Q: What does DFT (PBEsol) give for LaYN2 in C2/m (+0.75% shear strain between [010] and [001])?
A: The energy difference ΔE with respect to the unstrained lattice is 0.264 meV/atom and the stress in shear is 0.690 GPa.

Q: What does rev-vdW-DF2 give for trigonal Sn2Ti2SSe7 in P3m1 (+2.4% [11-20] uniaxial strain, lateral dimensions fixed)?
A: The energy difference ΔE with respect to the unstrained lattice is 3.874 meV/atom and the stress along the uniaxial loading direction (positive for tension) is 2.288 GPa.

Q: What does PBE+D3(BJ) give for Sb2As2Se3Te3 in Pm (+2.4% uniaxial strain along [100])?
A: The energy difference ΔE with respect to the unstrained lattice is 1.476 meV/atom and the stress along the uniaxial loading direction (positive for tension) is 0.703 GPa.

Q: What does PET-MAD-S 1.6 (machine-learned potential) give for monoclinic Mg5In2 in C2/m (biaxially strained by +3% in the (100) plane) (remark: doubtful)?
A: The energy difference ΔE with respect to the unstrained lattice is 9.583 meV/atom and the average in-plane stress (tensile positive) is 2.136 GPa.

Task: estimate the r2SCAN meta-GGA result for monoclinic CuGaW2O8 in P2 (biaxially strained by +3% in the (001) plane).
Answer: energy difference ΔE with respect to the unstrained lattice 13.88 meV/atom and average in-plane stress (tensile positive) 6.477 GPa

Task: estimate the DFT (PBEsol) result for tetragonal AlInGa2As4 in P-4m2 (under uniaxial strain of -2.25% in the [110] direction).
Answer: energy difference ΔE with respect to the unstrained lattice 2.552 meV/atom and stress along the uniaxial loading direction (positive for tension) -1.438 GPa

Task: estimate the Stillinger-Weber (force field) result for trigonal ordered Cd0.5Hg0.5S in P3m1 (biaxially strained by -2.4% in the (10-10) plane).
Answer: energy difference ΔE with respect to the unstrained lattice 11.20 meV/atom and average in-plane stress (tensile positive) -3.057 GPa

Q: What does PET-MAD-S 1.6 (machine-learned potential) give for hexagonal VNbCP in P-6m2 (-2.4% equibiaxial strain in (10-10), other strain components zero)?
A: The energy difference ΔE with respect to the unstrained lattice is 25.73 meV/atom and the average in-plane stress (tensile positive) is -14.54 GPa.

Q: What does DFT (PBE) give for tetragonal ordered Hf0.5Zr0.5O2 in P-4m2 (under uniaxial strain of +1.6% in the [001] direction)?
A: The energy difference ΔE with respect to the unstrained lattice is 1.940 meV/atom and the stress along the uniaxial loading direction (positive for tension) is 3.697 GPa.

Task: estimate the GFN1-xTB (tight binding) result for cubic LiAg7 in Fm-3m (under uniaxial strain of +1.6% in the [110] direction).
Answer: energy difference ΔE with respect to the unstrained lattice 0.760 meV/atom and stress along the uniaxial loading direction (positive for tension) 0.826 GPa

Q: What does PET-OMAD-S (machine-learned potential) give for CSi3 in P3m1 (+3.6% shear strain between [0001] and [1-100])?
A: The energy difference ΔE with respect to the unstrained lattice is 4.163 meV/atom and the stress in shear is 2.498 GPa.

Q: What does DFT (PBE) give for cubic CsHgCl3 (under uniaxial strain of -0.75% in the [110] direction)?
A: The energy difference ΔE with respect to the unstrained lattice is 0.141 meV/atom and the stress along the uniaxial loading direction (positive for tension) is -0.185 GPa.